First-principles data

Formula; Case; Method; Remark; Result
Si-terminated C49-TiSi₂(021) surface with one Si atom 5.1 Å below it replaced by Ir; a<c<b cell choice; rev-vdW-DF2; the real surface would probably be partly covered by its own adatoms; "vertical position of Ir above the clean surface's outermost atoms -5.25 Å; Δr(Ir) relative to the lattice site 0.36 Å; Ir–Si NN distance 2.49 Å; Ir–Ti NN distance 2.58 Å; Bader effective charge of Ir -1.42 e; max. host atom displacement 0.22 Å"
Ir on one Ti site 4.2 Å below the TiN(100) surface; -; rev-vdW-DF2; -; "vertical position of Ir above the clean surface's outermost atoms -4.34 Å; Δr(Ir) relative to the lattice site 0.10 Å; Ir–N NN distance 2.10 Å; Ir–Ti NN distance 2.96 Å; Bader effective charge of Ir 0.76 e; max. host atom displacement 0.16 Å"